When trigonal CaMg2Sb2 (P-3m1) is calculated with an optimally tuned hybrid (PBE-based), the SR exact-exchange weight from optimal tuning is 31.1 % and the quadratic spread of the Wannier function used to tune the functional is 4.04 Å².
When triclinic Hg3O6W (P-1) is calculated with an optimally tuned hybrid (PBE-based), the SR exact-exchange weight from optimal tuning is 20.3 % and the quadratic spread of the Wannier function used to tune the functional is 0.87 Å².
We ran an optimally tuned hybrid (PBE-based) on monoclinic In5S8Tl (Cm) and found that its SR exact-exchange weight from optimal tuning is 23.8 % and its quadratic spread of the Wannier function used to tune the functional is 2.56 Å².
We ran an optimally tuned hybrid (PBE-based) on tetragonal HgMgP4Sn2 (I-4) and found that its SR exact-exchange weight from optimal tuning is 20.8 % and its quadratic spread of the Wannier function used to tune the functional is 3.12 Å².
We ran an optimally tuned hybrid (PBE-based) on orthorhombic Mg3Se2Te (Cmc2_1) and found that its SR exact-exchange weight from optimal tuning is 44.9 % and its quadratic spread of the Wannier function used to tune the functional is 2.73 Å².
We ran an optimally tuned hybrid (PBE-based) on monoclinic CGa3N3Si (Pm) and found that its SR exact-exchange weight from optimal tuning is 25.2 % and its quadratic spread of the Wannier function used to tune the functional is 2.24 Å².
When Hf3SnO8 (P2) is calculated with an optimally tuned hybrid (PBE-based), the SR exact-exchange weight from optimal tuning is 26.2 % and the quadratic spread of the Wannier function used to tune the functional is 1.01 Å².
When CuBC4N4 (P-43m) is calculated with an optimally tuned hybrid (PBE-based), the SR exact-exchange weight from optimal tuning is 24.5 % and the quadratic spread of the Wannier function used to tune the functional is 1.67 Å².
When La2ZnO4 (Pnma) is calculated with an optimally tuned hybrid (PBE-based), the SR exact-exchange weight from optimal tuning is 24.8 % and the quadratic spread of the Wannier function used to tune the functional is 1.62 Å².
When sulvanite Cu3NbTe4 (P-43m) is calculated with an optimally tuned hybrid (PBE-based), the SR exact-exchange weight from optimal tuning is 23.5 % and the quadratic spread of the Wannier function used to tune the functional is 3.32 Å².
We ran an optimally tuned hybrid (PBE-based) on cubic hafnium oxysulfide (P2_13) and found that its SR exact-exchange weight from optimal tuning is 28.9 % and its quadratic spread of the Wannier function used to tune the functional is 2.24 Å².
We ran an optimally tuned hybrid (PBE-based) on TiW2O8 (C2/m) and found that its SR exact-exchange weight from optimal tuning is 23.2 % and its quadratic spread of the Wannier function used to tune the functional is 1.08 Å².
We ran an optimally tuned hybrid (PBE-based) on rhombohedral AgBiP2Se6 (R-3) and found that its SR exact-exchange weight from optimal tuning is 28.3 % and its quadratic spread of the Wannier function used to tune the functional is 2.49 Å².
We ran an optimally tuned hybrid (PBE-based) on Cu2CdGeTe2S2 (C2) and found that its SR exact-exchange weight from optimal tuning is 26.6 % and its quadratic spread of the Wannier function used to tune the functional is 0.72 Å².
When orthorhombic Cd3Hf2O7 (Cmc2_1) is calculated with an optimally tuned hybrid (PBE-based), the SR exact-exchange weight from optimal tuning is 23.7 % and the quadratic spread of the Wannier function used to tune the functional is 1.67 Å².
When CuMg2AlSe4 (I-42m) is calculated with an optimally tuned hybrid (PBE-based), the SR exact-exchange weight from optimal tuning is 28.0 % and the quadratic spread of the Wannier function used to tune the functional is 4.34 Å².
We ran an optimally tuned hybrid (PBE-based) on trigonal O6SnTi2 (P-31m) and found that its SR exact-exchange weight from optimal tuning is 21.1 % and its quadratic spread of the Wannier function used to tune the functional is 1.06 Å².
We ran an optimally tuned hybrid (PBE-based) on orthorhombic BaF6Mg2 (Pnma) and found that its SR exact-exchange weight from optimal tuning is 46.7 % and its quadratic spread of the Wannier function used to tune the functional is 0.59 Å².
When MgHgSe2 (I-42d) is calculated with an optimally tuned hybrid (PBE-based), the SR exact-exchange weight from optimal tuning is 32.8 % and the quadratic spread of the Wannier function used to tune the functional is 3.58 Å².
When monoclinic dithallium tritelluride (C2/c) is calculated with an optimally tuned hybrid (PBE-based), the SR exact-exchange weight from optimal tuning is 19.1 % and the quadratic spread of the Wannier function used to tune the functional is 6.26 Å².
When triclinic Ca2La2MgO12Ti3 (P1) is calculated with an optimally tuned hybrid (PBE-based), the SR exact-exchange weight from optimal tuning is 24.8 % and the quadratic spread of the Wannier function used to tune the functional is 1.46 Å².
When monoclinic La3S6Sn (Cm) is calculated with an optimally tuned hybrid (PBE-based), the SR exact-exchange weight from optimal tuning is 30.0 % and the quadratic spread of the Wannier function used to tune the functional is 2.70 Å².
When tetragonal ordered ZnSe0.2S0.8 (I-4m2) is calculated with an optimally tuned hybrid (PBE-based), the SR exact-exchange weight from optimal tuning is 32.7 % and the quadratic spread of the Wannier function used to tune the functional is 2.04 Å².
We ran an optimally tuned hybrid (PBE-based) on orthorhombic GaO6Y3 (Cmc2_1) and found that its SR exact-exchange weight from optimal tuning is 27.0 % and its quadratic spread of the Wannier function used to tune the functional is 1.33 Å².
When SrGa(BO3)F2 (P-62c) is calculated with an optimally tuned hybrid (PBE-based), the SR exact-exchange weight from optimal tuning is 33.5 % and the quadratic spread of the Wannier function used to tune the functional is 1.04 Å².